Calculated properties

## KLaSn$_{2}$O$_{6}$ (P4/mmm, No. 123), +2% uniaxial strain along [001], other dimensions held
PBE+D3 results
electron effective mass: 0.18 electron masses

## O2-LiCoO2 (P63mc), -2.25% biaxial strain in the (0001) plane, other dimensions held
MACE-MPA-0 (machine-learned potential) results
energy relative to the unstrained cell: 12.47 meV/atom
mean in-plane stress, positive in tension: -10.94 GPa

## Ba3Nb2SnO9 (P4/mmm)
PBEsol results
calculated band gap: 0.00 eV

## NaAgH$_{2}$O$_{2}$ (P2$_{1}$2$_{1}$2, No. 18), +3% uniaxial strain along [100]
PBEsol results
remark: doubtful: the differences between the cells may be largely numerical noise or rounding
hole mass (harmonic mean over directions): 1.462 m_e

## Si$_{7}$C$_{3}$ (R3m, No. 160), +1.5% biaxial strain in the (0001) plane
PET-OMAD-S (machine-learned potential) results
volume: 13.7 Å³ per atom

## Sn$_{2}$Si$_{7}$C (P1, No. 1)
r2SCAN results
longest distance from Si to its first shell of neighbours: 2.585 Å

## Ni$_{6}$Ge$_{2}$P (P-62m, No. 189)
SevenNet-l3i5 (machine-learned potential) results
volume: 11.7 Å³ per atom

## Sr3MgPtO6 (R-3c), -1.6% uniaxial strain along [1-100]
revPBE results
remark: doubtful: the differences between the cells may be largely numerical noise or rounding
hole mass (harmonic mean over directions): 1.728 m_e

## Na$_{3}$Mg$_{3}$FeGe$_{4}$ (P6$_{3}$mc, No. 186)
PBE results
lattice constant a: 9.381 Å
lattice constant c: 6.315 Å

## Pb2SnSeTe2 (Cm), -2.25% biaxial strain in the (100) plane
r2SCAN results
calculated band gap: 0.34 eV

## brannerite-type CdV2O6 (C2/m), +3% biaxial strain in the (010) plane
AM05 results
electron effective mass: 1.63 electron masses

## Sc$_{3}$AlN$_{4}$ (Pm-3m, No. 221)
PBE results
bulk modulus: 203 GPa